Computed values

Within ωB97M-V/C-PCM//B3LYP-D4, the breaking of the Si-N bond by HF2⁻(aq) in SiN_x modeled as the cluster Si(OH)3-NH2 (no added explicit waters, c(etchant) = 1 mol dm⁻³, via an associative pathway) (remark: this method missed its lab check; with so few waters the separated reactants lie too high, so the etchant seems too reactive) is found to have a ΔG_PC relative to isolated reactants (T = 25 °C) of -24.3 kJ/mol.
The reaction Ti* + 2 Zn(CH3)2(g) → [2 Zn in Ti's place]* + Ti(CH3)4(g) at a top Ti atom (originally bonded to 5 O) on bare anatase TiO2(101) (1.55 nm² cell) was studied in RPBE//r2SCAN+rVV10 (remark: not checked against measurements), where its ΔE of the conversion reaction equals 4.57 eV.
Within transition-state theory with Eckart tunneling on r2SCAN-D4//ωB97X-D3(BJ), the reaction of Ta(CH3O)(CH3)2Cl2 with CH3OH to form Ta(CH3O)2(CH3)Cl2 and CH4 in the gas phase (remark: the same calculation in ωB97M-V missed its lab check on rates) is found to have a log₁₀ of the second-order rate constant (cm³ molecule⁻¹ s⁻¹) in the infinite-pressure limit at 100 °C of -16.5, a log₁₀ of the second-order rate constant (cm³ molecule⁻¹ s⁻¹) in the infinite-pressure limit at 200 °C of -16.2, a log₁₀ of the second-order rate constant (cm³ molecule⁻¹ s⁻¹) in the infinite-pressure limit at 300 °C of -16.0 and a log₁₀ of the second-order rate constant (cm³ molecule⁻¹ s⁻¹) in the infinite-pressure limit at 400 °C of -15.9.
A Ga atom (bonded to 4 O; 3.29 Å from the defect) (the lower in coupling of 2 such) at interstitial H (charge -1; as H on metal; nearest metals Ga at 1.6 Å, Ga at 1.8 Å, Ga at 3.3 Å, Ga at 3.3 Å and Ga at 3.4 Å) in amorphous Ga2O3 was studied in LAK on r2SCAN geometries (remark: such values missed their lab check; a learned potential made the glass; usually not the lowest form at this charge; the sign means little, as η is near 1), where its C_Q(⁷¹Ga) equals 12.8 MHz.
Within DFT-r2SCAN, a nitrogen dangling bond with two Al neighbours and one Ga neighbour plus an added F atom, near the interface of Si3N4 grown on the polar faces of Al0.25Ga0.75N (1.0 Å into the Al0.25Ga0.75N from its (000-1) nitrogen-face interface with Si3N4 (interface 2)) (remark: one site in one model; the site was built around H, so may be tight; a lower structure may be missing; the passivant doesn't stay bonded at the defect; the defect moves or rebonds away from this site; its depth differs with its charge; not checked against measurements) is found to have a F binding energy, interstitial reference 6.0 Å into the Al0.25Ga0.75N (positive = bound), E_F at the Al0.25Ga0.75N midgap of 1.61 eV and a binding energy (positive if bound) relative to interstitial F 6.0 Å into the Al0.25Ga0.75N, Fermi level at the CBM of Al0.25Ga0.75N of 1.50 eV.
Within PBE0-D3(BJ)/SMD//B3LYP-D4, the aqueous cleavage of the Si-N bond of Si(NHSiH3)2F-NHSiH3 (a cluster model of silicon nitride) by HF with H3PO4 (3 further explicit waters, etchant at 1 mol/L, its parts already together, associative path) (remark: this method missed its lab check) is found to have a free energy of the adduct INT4 relative to the isolated reactants at 25 °C of 3.5 kJ/mol and a ΔG of the fifth intermediate (adduct) vs. separated reactants at 25 °C of -43.2 kJ/mol.
Within r2SCAN+rVV10, the polar Pca2₁ phase of ZrO2 with 6.25 cat.% La and compensating vacancies on 1.56% of O sites (in-plane lattice fixed to the polar phase's (001) plane at -2% biaxial strain, most stable orientation of this phase, one Zr30La2O63 special quasirandom structure) is found to have a V per cation of 34.45 Å3 and an average in-plane stress (positive = tensile, negative = compressive) of -1.1 GPa.
the aqueous cleavage of the Si-O bond of Si(OSi(OH)3)2(OH)-OSi(OH)3 (a cluster model of SiO2) by H3PO4 (3 further explicit waters, etchant at 1 mol/L, associative path) was studied in LC-ωPBE-D3(BJ)/SMD//B3LYP-D4 (remark: this method missed its lab check; the change with temperature is unreliable), where its log10 of the pseudo-first-order Eyring rate constant per bond in s⁻¹ at 80 °C and 1 mol/L etchant equals 0.8 and its log10 of the pseudo-first-order Eyring rate constant per bond in s⁻¹ at 160 °C and 1 mol/L etchant equals 0.5.
The Cd_{Ga}–F_{N} center in GaN (charge -1, atom: Ga with 1 F at 1.88 Å and 3 N at 1.90 to 1.92 Å, 1.9 Å from the defect) was studied in r2SCAN ΔSCF (remark: such values missed their lab check, which had only other elements), where its binding-energy shift of the Ga 2p photoemission peak from its position in the defect-free material equals 0.22 eV, its initial-state component of the gallium 2p XPS chemical shift, referenced to the defect-free host equals 0.16 eV and its final-state term of the Ga 2p CLS (referenced to the defect-free bulk) equals 0.06 eV.
Within DFT-HSE06, a Zn atom occupying a B lattice site in cubic boron nitride (charge 0, spin 1/2, about C3v symmetry, nucleus: N with 4 B at 1.56 to 1.57 Å, 2.38 Å from the atom with the most spin, mean of 3 alike) is found to have a smallest-magnitude principal value of the ¹⁴N hyperfine tensor of 1.86 MHz, an intermediate-magnitude principal value of the ¹⁴N hyperfine tensor of 1.92 MHz, a ¹⁴N HFC tensor principal value of greatest magnitude of 12.2 MHz and a core spin-polarisation contribution to the ¹⁴N Fermi contact term of -3.32 MHz.
Within DFT-r2SCAN, an O atom (bonded to 1 Ga and 2 Zn; 3.87 Å from the defect) at interstitial H (charge -1; as a hydroxyl; nearest metals Ga at 2.4 Å, Zn at 2.5 Å, Zn at 2.5 Å, Ga at 2.8 Å and Ga at 3.0 Å) in amorphous GaZnO_x (Ga/Zn = 1/1) (remark: not checked against measurements; a learned potential made the glass; metals trap two of the electrons; without the cell's charged background, about 0.2 eV higher per unit of positive charge; with the core hole its sign may differ) is found to have an initial-state O 1s core-level binding energy shift relative to the O average in the defect-free film of -0.20 eV and an initial-state ΔBE(O 1s) vs. the same atom without the defect of -0.18 eV.
Within optB88-vdW//rev-vdW-DF2, SiH2I2 adsorbed on Si-terminated CoSi2(111) precovered with 2.7 Me-amd per nm² (1.49 nm² cell, Me-amd: N,N'-dimethylacetamidinate) (remark: the same calculation in rev-vdW-DF2 missed its lab check on clean surfaces; the layer has a lower arrangement that the search missed; the clean surface's cell may differ in width) is found to have an adsorption energy relative to that on the clean surface (positive = destabilized) of -0.25 eV.